Simulation summary

Calculations on a C atom (in C4H10Ga; bonded to 3 H and C; C-C 1.53 Å) of the adsorbed product of the step O-H* + GaEt3 → O-GaEt2* + C2H6 on hydroxylated β-Ga2O3(010), with 5.8 terminal OH and 5.8 bridging OH per nm² (coverage 0.73 per nm²) with r²SCAN ΔSCF on r²SCAN+rVV10 geometries (remark: not checked against measurements; the product may have lower forms) yield a C 1s BE shift from TEGa vapor (reference atom: C bonded to 3 H and C) of -0.44 eV, an initial-state part of the C 1s shift (relative to C bonded to 3 H and C in gaseous GaEt3) of 0.61 eV and a screening contribution to the C 1s CLS vs. C bonded to 3 H and C in gas-phase triethylgallium of -1.05 eV. With r²SCAN+rVV10, we obtain for cluster of 3 Rh atoms on Al(111) (lowest-energy structure found, surface reactions included) (remark: it reacts with the surface, and a lower structure may well be missing) an adhesion energy relative to the free cluster frozen in its supported geometry (positive = bound) of 19.94 eV. With r2SCAN meta-GGA, we obtain for an O atom (bonded to 1 In and 2 Zn; to 1 In and 3 Zn without the defect; 3.12 Å from the defect) at an O vacancy holding one H (charge -1; as H on metal; the missing O was bonded to 3 In and 1 Zn; nearest metals In at 2.0 Å, Zn at 2.4 Å, In at 2.4 Å, In at 2.5 Å and Zn at 2.9 Å) in non-crystalline In–Ga–Zn oxide with [In]:[Ga]:[Zn] = 2:1:3 (remark: not checked against measurements; a learned potential made the glass; metals trap two of the electrons, and in HSE06 such forms are almost never as stable as charge +1; includes a lasting rearrangement of the glass; without the cell's charged background, about 0.2 eV higher per unit of positive charge; with the core hole its sign may differ) an O 1s binding energy shift in the initial-state approximation, relative to the O mean in the pristine film of -0.34 eV and an initial-state contribution to the O 1s binding energy shift, referenced to the same atom with no defect present of -0.56 eV. With PBEsol on HSE06 geometries, we obtain for the Sc_{Hf}–C_{O} center in orthorhombic HfO2 in Pca21 (charge 0, spin 1/2, on the O site with 3 Hf at a mean 2.10 Å, about C1 symmetry, nucleus: O with 2 Hf at 2.00 to 2.05 Å and 1 Sc at 2.31 Å, 2.86 Å from the atom with the most spin) (remark: this charge is never the stable one; the electron may be partly the host's own) a ¹⁷O Fermi contact term of -6.33 MHz, an anisotropic part b of the ¹⁷O hyperfine interaction (A∥ = a_iso + 2b) of -3.92 MHz, a ¹⁷O NQCC of 0.85 MHz and a spin density integrated over the atom's Voronoi cell of 0.030 electrons.